Pd₅Zn₄Zr in P4/mmm, (101) facet, 11.8-Å-thick slab by hybrid DFT (HSE06) (remark: doubtful: it includes the strain energy of another functional's geometry) => surface formation energy 1.6 J m⁻²